Calculated properties

## Tc₂NiO₈ in No. 165
r²SCAN+U results
ΔE_f: -1.56 eV/atom

## VP2 in I4/mcm
r2SCAN results
ΔE_f: -0.53 eV/atom

## BiLi₇S₂ in No. 92
r²SCAN+rVV10 results
ΔE_f: -1.12 eV/atom

## Ti₃Cr₂InN₄ in No. 194
r2SCAN results
ΔE_f: -1.30 eV/atom

## Cs₂C₂O₄ in No. 55
r2SCAN results
ΔE_f: -1.66 eV/atom

## Ga₁₆Sr₈S₃₁ in No. 1
HSE06 results
ΔE_f: -1.30 eV/atom

## Rb4BeNb2Te8 in P-1
r²SCAN+rVV10 results
ΔE_f: -0.78 eV/atom

## BiSrSbO₆ in No. 149
r²SCAN+rVV10 results
ΔE_f: -1.84 eV/atom